Computed values

The reaction O-SiMe3* + Ta(NMe2)5 → O-Ta(NMe2)4* + SiMe3(NMe2) (inhibitor's displacement; following O-H* + SiMe3(NMe2) → O-SiMe3* + HNMe2; the grafted Si is bonded to one O of the surface) on hydroxylated α-cristobalite SiO2(101) with 4.9 single silanols per nm² (1.63 nm² cell) was studied in RPBE//r²SCAN+rVV10 (remark: not checked against measurements; a lower path may exist; the saddle covers only part of the step), where its activation barrier (from the adsorbed state) equals 2.66 eV, its transition-state energy (relative to the separated reactants) equals 3.28 eV, its reverse barrier (from the adsorbed products) equals 2.24 eV and its overall barrier (largest rise from any state to a later one, desorption included) equals 3.28 eV.
Within RPBE//r²SCAN+rVV10, the reaction N-SiH(NMe2)2* + NH3 + NH3 → N-SiH(NH2)(NMe2)* + HNMe2 + NH3 (co-reactant's ligand exchange; following N-H* + SiH(NMe2)3 → N-SiH(NMe2)2* + HNMe2; the grafted Si is bonded to one NH of the surface) on β-Si3N4(0001) terminated with 6.0 NH2 and 6.0 NH groups per nm² (1.50 nm² cell) (remark: r2SCAN+rVV10 missed its lab check on barriers) is found to have an activation barrier (from the adsorbed state) of 1.95 eV, a transition-state energy (relative to the separated reactants) of 1.95 eV and a reverse barrier (from the adsorbed products) of 1.95 eV.
The etch step Br(g) → Br (on its neighbour Si), with the surface's Si-Si parted (the first reaction of Br• near the Si-Si dimer bond of (*Si)2(*SiF)SiF) on silicon (100)-(2×1) with a single fluorine on each dimer atom (1.18 nm² cell) was studied in HSE06-D3(BJ)//r²SCAN+rVV10 (remark: this method missed its lab check on barriers; a barrierless path may exist; a lower path may exist; another bond may react more easily; its electronic state is in doubt; other bonds change too; semilocal DFT tends to lower or remove radicals' barriers; the etchant has already bound at the start; the path was followed in a higher electronic state; the saddle may be that of another motion), where its activation barrier (from the start of the path) equals 0.54 eV.
The etch step (*N)(*O)2Si(NH2) + HF(g) → (*N)(*O)SiF(NH2) + *OH (HF breaking the Si-O back bond, with a neighbouring group of the surface as the proton's relay) on amorphous Si2N2O surface bearing 1.7 NH2 groups, 3.4 OH groups and 3.4 NH groups per square nanometer (at the Si that starts bonded to O at 1.63, O at 1.64, N at 1.71 and N at 1.72 Å, whose 1.63 Å bond breaks, 1.18 nm² cell) was studied in rev-vdW-DF2//r²SCAN+rVV10 (remark: r2SCAN+rVV10 missed its lab check on barriers; its edge-sharing tetrahedra may be unusually reactive; one patch of a glass that a learned potential made; one site of one small amorphous model; the surface is metastable, as it has a lower form), where its activation barrier (from the adsorbed state) equals 1.65 eV, its transition-state energy (relative to the separated reactants) equals 0.71 eV and its reverse barrier equals 0.95 eV.
Within r²SCAN+rVV10, the etch step CH2F2(g) → CH2F (on 1 O) + F (on 1 W) (CH2F2 breaking its C-F bond) on bare monoclinic WO3(001) (1.08 nm² cell) (remark: not checked against measurements) is found to have an activation barrier (from the adsorbed state) of 1.38 eV, a transition-state energy (relative to the separated reactants) of 0.74 eV, a reverse barrier of 1.38 eV and an overall barrier (largest rise from any state to a later one) of 1.38 eV.
Within rev-vdW-DF2//r²SCAN+rVV10, the reaction PH3(g) → PH2* + H* (dissociative adsorption; PH2 goes to the Ga atom and H to the As atom) at two bonded surface atoms (bare Ga and bare As) on clean GaAs(110), strained by +1.5% in its plane (1.39 nm² cell) (remark: r2SCAN+rVV10 missed its lab check on barriers) is found to have an activation barrier (from the adsorbed state) of 1.31 eV, a transition-state energy (relative to the separated reactants) of 0.64 eV and a reverse barrier of 1.09 eV.
The reaction InCH3(g) + H* → InH(CH3)* (insertion in a surface bond) at a surface N atom on AlN(000-1) under H coverage (H on three top atoms in four, 1.00 nm² cell) was studied in rev-vdW-DF2//r²SCAN+rVV10 (remark: not checked against measurements), where its activation barrier (from the adsorbed state) equals 1.47 eV, its transition-state energy (relative to the separated reactants) equals 0.39 eV and its reverse barrier equals 1.13 eV.
Within HSE06-D3(BJ)//r²SCAN+rVV10, the ligand transfer F* + Al(CH3)3 → CH3* + AlF(CH3)2, which hands CH3 to a top Zr atom (originally bonded to 6 F; already with 1 CH3 in place of as many F) on ZrF4(100) in the β phase (1.54 nm² cell) (remark: r2SCAN+rVV10 missed its lab check on barriers; a lower path may exist) is found to have an activation barrier (from the adsorbed state) of 0.57 eV, a transition-state energy (relative to the separated reactants) of -0.51 eV and a reverse barrier (from the adsorbed products) of 0.10 eV.
The reaction Si-O + H2 → Si-H + H-O of one molecule with one Si-O bond in amorphous Al2SiO5 (at the bond with the lowest transition state found) was studied in rev-vdW-DF2 on r²SCAN+rVV10 geometries (remark: barely checked against measurements; a learned potential made the glass; probably about 0.2 eV too low, to judge by coupled cluster on molecules; the search is unsure in glasses with a metal; the attacked bond doesn't fully break), where its activation barrier (from the molecule's lowest state beside the bond) equals 1.14 eV.
Within ωB97M-V//r²SCAN+rVV10, the etch step *PH + HF(g) → F (on 1 Ga) + *PH-H (HF splitting its H-F bond; once the site has reacted with 1 HF) on clean GaP(110) (1.25 nm² cell) (remark: not checked against measurements; a higher saddle may lie on the way) is found to have an activation barrier (from the adsorbed state) of 1.39 eV, a transition-state energy (relative to the separated reactants) of 0.40 eV and a reverse barrier of 0.36 eV.
The reaction NMe2* → MeN=CH2* + H* (ligand's decomposition on a metal; following HNMe2 → NMe2* + H) on Ta(110) clean surface (1.23 nm² cell) was studied in rev-vdW-DF2//r²SCAN+rVV10 (remark: its electronic state is in doubt; the saddle may be that of another motion; the starting surface has a lower form), where its activation barrier (largest rise from a minimum to a saddle) equals 0.08 eV.
Within rev-vdW-DF2//r²SCAN+rVV10, the etch step (*Ge)(*Si)(*SiH)GeF + HF(g) + H2O(g) → (*Si)(*SiH)GeF2 + *GeH + H2O(g) (HF breaking the Ge-Ge back bond, with H2O as the proton's relay) on (100)-oriented Si0.5Ge0.5 with a 2×1 surface whose dimer atoms each carry one H (at the Ge that starts bonded to F at 1.77, Si at 2.40, Si at 2.47 and Ge at 2.44 Å, whose 2.44 Å bond breaks, 1.22 nm² cell) (remark: r2SCAN+rVV10 missed its lab check on barriers; one random arrangement of the alloy) is found to have an activation barrier (from the adsorbed state) of 1.51 eV, a transition-state energy (relative to the separated reactants) of 0.50 eV and a reverse barrier (from the adsorbed products) of 0.66 eV.